## Ba<sub>4</sub>Cd<sub>3</sub>O<sub>4</sub>S<sub>3</sub> (space group #186)
DFT-r2SCAN results
valence-band-edge weight projected onto oxygen p orbitals: 78 %

## PbCdOCl<sub>2</sub> (space group #14)
DFT-r2SCAN results
valence-band-edge weight projected onto oxygen p orbitals: 52 %

## orthorhombic yttrium nickelate
DFT-r2SCAN results
valence-band-edge weight projected onto oxygen p orbitals: 57 %

## iron(III) arsenate (space group #152)
DFT-r2SCAN results
valence-band-edge weight projected onto oxygen p orbitals: 71 %

## Ra3Cd2O3S2 (space group R3m)
r²SCAN+rVV10 results
valence-band-edge weight projected onto oxygen p orbitals: 81 %

## Ba<sub>2</sub>OS (space group #166)
DFT-r2SCAN results
valence-band-edge weight projected onto oxygen p orbitals: 26 %

## Ba<sub>2</sub>OI<sub>2</sub> (space group #72)
r²SCAN+rVV10 results
valence-band-edge weight projected onto oxygen p orbitals: 60 %

## NaNi<sub>2</sub>O<sub>4</sub> (space group #11)
DFT-r2SCAN results
valence-band-edge weight projected onto oxygen p orbitals: 61 %

## KAgTa<sub>2</sub>O<sub>6</sub> (space group #155)
DFT-r2SCAN results
valence-band-edge weight projected onto oxygen p orbitals: 60 %
Ag d-orbital contribution to the top of the valence band: 38 %

## hexagonal La2O2S (space group P-3m1)
DFT-r2SCAN results
valence-band-edge weight projected onto oxygen p orbitals: 17 %

## delafossite AgScO<sub>2</sub> (space group #166)
DFT-r2SCAN results
valence-band-edge weight projected onto oxygen p orbitals: 32 %
Ag d-orbital contribution to the top of the valence band: 52 %

## iron orthovanadate (space group #152)
DFT-r2SCAN results
valence-band-edge weight projected onto oxygen p orbitals: 70 %